Calculated properties

| compound | symmetry | method | theoretical energy gap [eV] |
|---|---|---|---|
| OP2Te2 | P4/nmm | r2SCAN+rVV10 | 0.00 |